Computed values

- AlN(0001), with NH2 on three in four of the top Al atoms and NH3 on the rest, surface Al atom (bonded to 3 N, and to O of the adsorbate; 1.9 Å below the adsorbate-free surface's top heavy atom) beside reacted CO2 (turned into CH2NO2 (with NH2 from the slab, on Al)), coverage 1.00 per nm²: r²SCAN+rVV10 (remark: the slab has an unscreened polarization field; other products may be lower) internuclear distance of the aluminum-nitrogen bond 1.88 Å, d(Al–O_ads) 1.77 Å
- GaN, Al-vacancy pair (Al_{Ga}–V_{Ga}), charge -3, C1 symmetry: HSE06 at r²SCAN's lattice defect bond length d_Al-N (shortest) 1.795 Å